Task: estimate the r2SCAN result for ordered Cs1.5K0.5AgAs (No. 6).
Answer: formation energy from the elements -0.48 eV/atom

Q: What does optB88-vdW give for NaSrSb (No. 216)?
A: The formation energy from the elements is -0.91 eV/atom.

Q: What does SOGGA give for MgScAu2 (No. 123)?
A: The free-carrier plasma energy in the c direction is 6.854 eV, the direction-averaged resistivity scaling figure of merit (ρ0λ) is 9.472 10⁻¹⁶ Ω m², the ab-plane ρ × λ is 10.48 10⁻¹⁶ Ω m², the ρ0λ along c is 7.942 10⁻¹⁶ Ω m², the relative total energy (Fm-3m phase taken as zero) is 30.79 meV atom⁻¹ and the νH is 0.336.

Task: estimate the r2SCAN result for In4NAs3 (Pmm2) (on the lattice of In4NP3).
Answer: DOS near EF (about ±0.2 eV) 0.029 states/eV per atom

Task: estimate the PBEsol result for Mg2RuGa3 (No. 166) (-2% (0001) biaxial strain).
Answer: lowest q = 0 optical phonon frequency ν_opt (minus sign if imaginary) 50.82 cm-1

Task: estimate the mBEEF result for Sc2InS (No. 160).
Answer: calculated bandgap 0.00 eV

Task: estimate the r2SCAN result for Tl2PbICl3 (No. 8) (remark: doubtful: it relaxed to a cell whose proportions differ from the given one's by over 8%).
Answer: V/N 38.0 Å^3/atom

Task: estimate the r2SCAN result for YGaN2 (No. 115) (under uniaxial strain of +1% in the [100] direction, other dimensions fixed).
Answer: average nearest-neighbor distance ⟨dNN⟩ 2.079 Å, shortest Ga–neighbor distance in the first coordination shell 2.025 Å and d_max from Ga to its first coordination shell 2.037 Å

Task: estimate the r2SCAN+rVV10 result for BaIrNiCu (No. 160) (+0.8% (0001) biaxial strain) (remark: doubtful).
Answer: avg. Fermi velocity vF 3.016 10⁵ m/s

Task: estimate the PBEsol result for CaBiS2Br (No. 12) (+2% (010) biaxial strain).
Answer: E_strained − E_unstrained 3.952 meV atom⁻¹ and average in-plane stress (σxx + σyy)/2 (tensile > 0) 1.142 GPa

Q: What does AM05 give for SrCdO2 (No. 123)?
A: The DOS near EF (about ±0.2 eV) is 0.098 states/eV per atom.

Q: What does PET-OMAD-S (machine-learned potential) give for Ti2VAl2 (Amm2)?
A: The V/N is 15.1 Å^3/atom.